DFT results

B3LYP-D4/C-PCM run on aqueous Cd–Se cleavage intermediate of Cd(OH)(H₂O)₂-SeH (cluster model for CdSe) with HBr as the attacking reagent, 3 further explicit waters, etchant at 1 mol/L, its parts already together, a path on which the metal first binds the new group; at this point: with the bond whole and a new group other than water on the metal finished: distance between the central Cd and the leaving Se = 2.581 Å, Cd–Br distance to the incoming group = 2.616 Å, angle between the newly bound group and the leaving group at the reaction center = 138 degrees